First-principles data

[LDA] yttrium indium nitride (YIn3N4) (Pm-3m, cubic), neutral vacancy on the nitrogen sublattice (next to 4 In and 2 Y), 32-atom supercell: DOS within ~0.4 eV of EF = 0.137 states/eV per atom